Computed values

Formula & Case & Theory & Result \\
\hline
transition state of the gas-phase protolysis MoO2Cl2 + (CH3)2NNH2 → MoO2(CH3N(CH3)NH)Cl + HCl & singlet pathway & ωB97X-D3(BJ) & magnitude of the imaginary frequency 490 cm-1; total Hirshfeld charge on the first reactant's atoms -0.38 e \\
the transition state of the gas-phase abstraction Ir(EtCp)(cod) + OH → Ir(cyclo[C(CHCH3)CHCHCHCH])(cod) + H2O & doublet path; cod: 1,5-cyclooctadiene & ωB97X-D3(BJ) & magnitude of the imaginary frequency 630 cm-1; total Hirshfeld charge on the first reactant's atoms 0.13 e; net spin population on the first reactant's atoms 0.33 \\
the transition state of the gas-phase oxidative addition RhCp + CH4 → RhH(CH3)Cp & singlet path, step 2 of 2 & ωB97X-D3(BJ) & magnitude of the imaginary frequency 694 cm-1; total Hirshfeld charge on the first reactant's atoms 0.07 e \\
transition state of the gas-phase protolysis MoCp(CO)2(NO) + CH3OH → Mo(CH3O)(CO)2(NO) + CpH & singlet pathway & ωB97X-D3(BJ) & magnitude of the imaginary frequency 1071 cm-1; total Hirshfeld charge on the first reactant's atoms 0.05 e \\
transition state of the gas-phase abstraction Pt(MeCp)(CH3)3 + NH2 → Pt(MeCp)(CH2)(CH3)2 + NH3 & via the spin-doublet route & ωB97X-D3(BJ) & magnitude of the imaginary frequency 1716 cm-1; total Hirshfeld charge on the first reactant's atoms 0.08 e; net spin population on the first reactant's atoms 0.47 \\
gas-phase abstraction TS connecting the reactants SiH$_2$(CH$_3$)$_2$ + OH to the products SiH$_2$(CH$_2$)(CH$_3$) + H$_2$O & via the spin-doublet route & ωB97X-D3(BJ) & magnitude of the imaginary frequency 812 cm-1; total Hirshfeld charge on the first reactant's atoms 0.07 e; net spin population on the first reactant's atoms 0.36 \\
gas-phase abstraction TS connecting the reactants AlH(CH$_3$)$_2$ + CH$_3$ to the products Al(CH$_3$)$_2$ + CH$_4$ & via the spin-doublet route & ωB97X-D3(BJ) & magnitude of the imaginary frequency 1204 cm-1; Al-C distance (additional bond between the two reactants) 2.24 Å; Al-C Mayer bond order (additional bond between the two reactants) 0.53; total Hirshfeld charge on the first reactant's atoms -0.02 e; net spin population on the first reactant's atoms 0.63 \\
the transition state of the gas-phase reaction H2O + cyclo[OSiH2OSiH2OSiH2OSiH2] → HOSiH2OSiH2OSiH2OSiH2OH & singlet path; second reactant: a molecular model of a siloxane ring of four Si; surface modeled: silica & ωB97X-D3(BJ) & magnitude of the imaginary frequency 757 cm-1; total Hirshfeld charge on the first reactant's atoms 0.03 e \\
transition state of the gas-phase protolysis Si(CH3)3(N(CH3)2) + HI → SiI(CH3)3 + HN(CH3)2 & singlet channel, step 2 out of 2 & ωB97X-D3(BJ) & magnitude of the imaginary frequency 103 cm-1; total Hirshfeld charge on the first reactant's atoms 0.20 e \\
transition state of the gas-phase ligand exchange Cu(acac)2 + SiH2Cl2 → CuH(acac) + SiHCl2OC(CH3)(CHC(CH3)(O)) & doublet path; acac: acetylacetonate & ωB97X-D3(BJ) & magnitude of the imaginary frequency 35 cm-1; Cu-Si distance (additional bond between the two reactants) 2.64 Å; Cu-Si Mayer bond order (additional bond between the two reactants) 0.27; total Hirshfeld charge on the first reactant's atoms 0.31 e; net spin population on the first reactant's atoms 0.90 \\
the transition state of the gas-phase oxidative addition Rh(Me-amd)(CO) + NH3 → RhH(Me-amd)(NH2)(CO) & singlet path; Me-amd: N,N'-dimethylacetamidinate & ωB97X-D3(BJ) & magnitude of the imaginary frequency 860 cm-1; total Hirshfeld charge on the first reactant's atoms 0.14 e \\
transition state of the gas-phase reaction Si(CH3)3(NHSi(CH3)3) + SiH3OH → Si(CH3)3(OSiH3) + Si(CH3)3(NH2) & singlet path; second reactant: a molecular model of a lone silanol, in its smallest model; surface modeled: silica & ωB97X-D3(BJ) & magnitude of the imaginary frequency 205 cm-1; total Hirshfeld charge on the first reactant's atoms 0.34 e \\
transition state of the gas-phase addition MoO2(acac)2 + H2 → MoH(O)(acac)2(OH) & singlet path; acac: acetylacetonate & ωB97X-D3(BJ) & magnitude of the imaginary frequency 1656 cm-1; Mo-H distance (additional bond between the two reactants) 1.85 Å; Mo-H Mayer bond order (additional bond between the two reactants) 0.23; total Hirshfeld charge on the first reactant's atoms -0.04 e \\
gas-phase silylation TS for MoOCl$_3$ + SiHCl$_3$ → MoO(SiCl$_3$)Cl$_2$ + HCl & via the spin-doublet route & ωB97X-D3(BJ) & magnitude of the imaginary frequency 723 cm-1; Mo-H distance (additional bond between the two reactants) 1.94 Å; Mo-H Mayer bond order (additional bond between the two reactants) 0.21; total Hirshfeld charge on the first reactant's atoms -0.01 e; net spin population on the first reactant's atoms 0.98 \\
saddle point for the gas-phase SnCl$_2$ + HCOOH → Sn(HCOO)Cl + HCl protonolysis reaction & singlet pathway & ωB97X-D3(BJ) & magnitude of the imaginary frequency 134 cm-1; total Hirshfeld charge on the first reactant's atoms 0.16 e \\
transition state of the gas-phase reaction Hf(MeCp)2(CH3)2 + B(OH)(OSiH3)2 → Hf(OB(OSiH3)2)(MeCp)(CH3)2 + MeCpH & singlet path; second reactant: a molecular model of boron's hydroxyl; surface modeled: silica; MeCpH: 1-methylcyclopentadiene & ωB97X-D3(BJ) & magnitude of the imaginary frequency 1210 cm-1; total Hirshfeld charge on the first reactant's atoms 0.08 e \\